Compound & Symmetry & System & Theory & Remark & Result \\
\hline
AuGaSeTe & No. 160 & biaxially strained by +1% in the (0001) plane, cell otherwise fixed & DFT-PBEsol & doubtful & distance from tellurium to the furthest atom in its first coordination sphere 2.915 angstrom \\
CrW₂CN₂ & No. 38 & +1% uniaxial deformation along [100] & DFT-PBEsol & - & average volume per atom 9.5 Å³/atom \\
ordered Ba₀.₅Sr₀.₅Fe₂ & No. 20 & - & DFT-PBE & - & maximum local spin moment 1.880 μ_B \\
ordered Sn₀.₃Ge₀.₇ & No. 160 & +2.25% isotropic strain within the (0001) plane & PET-OMat-S (machine-learned potential) & - & average volume per atom 28.7 Å³/atom \\
Ca2NiMoO6 & Fm-3m & - & PET-OMat-S (machine-learned potential) & without LO-TO splitting & highest Γ-point phonon frequency 839 cm^-1 \\
Ba2TiSnO6 & P4/mmm & -2.4% biaxial strain in the (100) plane, other dimensions held & PET-OMat-S (machine-learned potential) & - & strain energy 19.20 meV atom⁻¹; direction-averaged in-plane stress σip (positive for tension) -9.840 GPa \\
ordered CdS₀.₅Se₀.₅ & No. 160 & - & DFT-PBEsol & - & min. optical phonon freq. at Γ (imag. as negative) 37.39 cm^-1 \\
C₃Si₅ & No. 6 & - & LAK & - & N(E) within ~0.2 eV of EF 0.134 states/eV per atom \\